We ran AM05 on the neutral point defect V_In (site 2 of 2) in ScInO3 [R3] (40-atom cell) and found that its net spin magnetisation per cell is 3 μ_B and its maximum local spin moment is 0.558 μ_B. When a neutral Te-on-S antisite (site 2 of 3) in Cd2Hg2S3Te [Pm] (32-atom cell, from the pure elements) is calculated with PET-OMat-S (machine-learned potential), the formation enthalpy is 0.3 eV. We ran DFT-r2SCAN on BaSnS3(010) surface [Pnma] (3.9 Å film) and found that its conduction band minimum below the vacuum level is 3.6 eV. We ran DFT-PBEsol on PrCoGe3(100) surface [I4mm] (6.4 Å film) (remark: doubtful) and found that its density of states within about 0.2 eV of the Fermi energy is 1.768 states/eV per atom and its spin polarisation near the Fermi level is 72.55 %. When TaW2Mo(110) surface [Fm-3m] (9.0 Å film) is calculated with DFT-HSE06 (remark: doubtful), the density of states within about 0.2 eV of the Fermi energy is 0.527 states/eV per atom. We ran DFT-r2SCAN on wurtzite-derived Mg2SbN3 and found that its atomic volume is 14 Å³ per atom. We ran vdW-DF3-opt1 on Ta4ReMo2Ir [Pmmm] (remark: doubtful: it includes the strain energy of another functional's geometry) and found that its enthalpy of mixing ΔH_mix from the Pmmm end members Ta4Mo3Ir and Ta4Re3Ir is -36.03 meV atom⁻¹. We ran DFT-PBEsol on the point defect Sn_As in HfCo4As2 [P4_2/mnm] (1 in 8) and found that its ΔE_sub is 1.7 eV. When the point defect Fe_Pt in Ca2Pt3Sn [R-3m] (1 in 12) is calculated with DFT-PBEsol, the ΔE_sub is 1.7 eV. We ran r2SCAN+SOC on SrPdSb(100) surface [I4_1md] (9.0 Å film) (remark: doubtful: it includes the strain energy of another functional's geometry) and found that its surface energy per unit area is 0.9 J/m2. When the neutral point defect Mg_Al in MgLuAlO4 [R3m] (28-atom cell) is calculated with DFT-PBEsol, the net spin magnetisation per cell is 0.988 μ_B and the maximum local spin moment is 0.075 μ_B. We ran DFT-r2SCAN on the neutral point defect V_Pb (9-fold site) in Sr5Pb3F [Fmmm] (36-atom cell, from the pure elements) and found that its formation enthalpy is 1.2 eV.